wurtzite GaN, substitutional molybdenum on the gallium site, charge +1, spin 1, about C3v symmetry, nucleus: Ga with 4 N at 1.94 to 1.98 Å, 3.27 Å from the atom with the most spin, mean of 3 alike by r2SCAN on HSE06 geometries => nuclear quadrupole coupling constant (NQCC) of gallium-69 10.4 MHz, net spin within the atom's Voronoi cell 0.012 electrons
beta-Ga2O3 [C2/m], Ge on Ga's site next to interstitial O, charge 0, spin 1/2, on the Ga site with 4 O at a mean 1.84 Å, about C1 symmetry, nucleus: Ga with 6 O at 1.94 to 2.10 Å, 2.9 Å from the atom with the most spin by r2SCAN on HSE06 geometries (remark: this charge is never the stable one) => nuclear quadrupole coupling constant (NQCC) of gallium-69 11.8 MHz, net spin within the atom's Voronoi cell -0.004 electrons